crystal & symmetry & case & functional & remark & result \\
\hline
LaZrPd2 (110) & P4/mmm & 4.7 Å thick film & AM05 & - & electron work function 2.24 eV \\
Ta6RhPt5 & Immm & - & r2SCAN meta-GGA & - & ΔHf -0.67 eV/atom \\
BaMnS2O8 & R-3 & neutral manganese-on-sulfur antisite defect (MnS), 36-atom supercell, referenced to the pure elements & r2SCAN meta-GGA & doubtful & energy of formation 0.97 eV \\
Zn5Cd3Hg2Se2Te8 & Pm & - & PET-OMat-S (machine-learned potential) & - & transverse wave speed cT in a polycrystalline solid 1.705 km s⁻¹; Debye temperature derived from elastic moduli 179.4 K \\